a-InGaZnO4 (cooling rate 270 K/ps), O atom (bonded to 1 In, 2 Ga and 1 Zn; to 1 In, 1 Ga and 1 Zn without the defect; 2.36 Å from the defect) at an O vacancy holding two H (charge +2; as one H on metal and a hydroxyl; the missing O was bonded to 2 In, 1 Ga and 1 Zn; nearest metals Ga at 1.7 Å, Zn at 2.2 Å, In at 2.3 Å, In at 2.3 Å and In at 3.7 Å) / LAK on r2SCAN geometries (remark: such values missed their lab check; a learned potential made the glass; the sign means little, as η is near 1) / quadrupole coupling C_Q of ¹⁷O: 1.19 MHz